Simulation summary

Q: What does r2SCAN give for ScOCl (R3̄m)?
A: The highest zone-centre vibrational wavenumber excluding the longitudinal-optical (LO) shift is 568 1/cm, the frequency of the most intense Raman mode in the 120–400 cm⁻¹ range is 186 1/cm, the Raman scattering efficiency of the strongest peak in the 120–400 cm⁻¹ range is 290.3 10⁻⁹ per cm and steradian, the total Raman efficiency S_tot in the 120–400 cm⁻¹ window without LO lines is 479.9 10⁻⁹ per cm and steradian and the Raman area ratio A_peak/A_total (strongest peak within 120–400 cm⁻¹ over full spectrum) is 44 %.

Q: What does r2SCAN give for Hf₆Ni₈Be₁₅ (Fm3̄m)?
A: The highest zone-centre vibrational wavenumber excluding the longitudinal-optical (LO) shift is 600 1/cm, the frequency of the lowest-lying optical mode is 81 1/cm and the RMS phonon frequency is 367 1/cm.

Task: estimate the r2SCAN+rVV10 result for BPS₄ (I222).
Answer: highest zone-centre vibrational wavenumber excluding the longitudinal-optical (LO) shift 732 1/cm, frequency of the most intense Raman mode in the 120–400 cm⁻¹ range 151 1/cm, Raman scattering efficiency of the strongest peak in the 120–400 cm⁻¹ range 351.7 10⁻⁹ per cm and steradian, total Raman efficiency S_tot in the 120–400 cm⁻¹ window without LO lines 917.0 10⁻⁹ per cm and steradian and Raman area ratio A_peak/A_total (strongest peak within 120–400 cm⁻¹ over full spectrum) 15 %

Q: What does r2SCAN give for NaGaBr3 (R-3)?
A: The highest zone-centre vibrational wavenumber excluding the longitudinal-optical (LO) shift is 315 1/cm, the frequency of the most intense Raman mode in the 120–400 cm⁻¹ range is 164 1/cm, the Raman scattering efficiency of the strongest peak in the 120–400 cm⁻¹ range is 378.5 10⁻⁹ per cm and steradian, the total Raman efficiency S_tot in the 120–400 cm⁻¹ window without LO lines is 442.3 10⁻⁹ per cm and steradian and the Raman area ratio A_peak/A_total (strongest peak within 120–400 cm⁻¹ over full spectrum) is 41 %.

Q: What does r2SCAN give for CsRbMg₂H₆ (Fm3̄m)?
A: The highest zone-centre vibrational wavenumber excluding the longitudinal-optical (LO) shift is 1210 1/cm, the strongest IR peak wavenumber is 599 1/cm, the strength of the most intense infrared absorption line normalised to the summed strength of all lines is 93 %, the band strength A of the most intense infrared absorption is 18379 km/mol per formula unit and the summed intensity of all IR-active modes per unit volume is 135.25 km/mol per Å³.

Task: estimate the r2SCAN+rVV10 result for RbICl₂ (R3̄m).
Answer: highest zone-centre vibrational wavenumber excluding the longitudinal-optical (LO) shift 265 1/cm, frequency of the most intense Raman mode in the 120–400 cm⁻¹ range 265 1/cm, Raman scattering efficiency of the strongest peak in the 120–400 cm⁻¹ range 732.3 10⁻⁹ per cm and steradian, total Raman efficiency S_tot in the 120–400 cm⁻¹ window without LO lines 732.3 10⁻⁹ per cm and steradian and Raman area ratio A_peak/A_total (strongest peak within 120–400 cm⁻¹ over full spectrum) 34 %

Task: estimate the r2SCAN result for NiSi2P3 (I-4m2).
Answer: highest zone-centre vibrational wavenumber excluding the longitudinal-optical (LO) shift 503 1/cm, frequency of the lowest-lying optical mode 124 1/cm and RMS phonon frequency 327 1/cm

Q: What does r2SCAN give for Sr₂GaNbO₆ (R3̄)?
A: The highest zone-centre vibrational wavenumber excluding the longitudinal-optical (LO) shift is 835 1/cm, the strongest IR peak wavenumber is 239 1/cm, the strength of the most intense infrared absorption line normalised to the summed strength of all lines is 27 %, the band strength A of the most intense infrared absorption is 3097 km/mol per formula unit and the summed intensity of all IR-active modes per unit volume is 94.10 km/mol per Å³.